Calculated properties

[HSE06 on r2SCAN geometries] amorphous InGaZnO₄ quenched at 270 K/ps, In atom (bonded to 6 O; 3.19 Å from the defect) at interstitial H (charge +1; as a hydroxyl; nearest metals In at 2.6 Å, In at 2.7 Å, In at 2.8 Å, Ga at 2.8 Å and Zn at 2.9 Å) (remark: such values missed their lab check, which had only other elements; a learned potential made the glass; includes a lasting rearrangement of the glass): indium-115 quadrupolar coupling C_Q = 178 MHz